First-principles data

## CuAg3 (space group Pm-3m)
r2SCAN meta-GGA results
average v_F: 10.47 10⁵ m/s

## BaSrIrMg (space group R3m), +1.2% biaxial strain in the (0001) plane
vdW-DF2 results
remark: doubtful
average v_F: 3.824 10⁵ m/s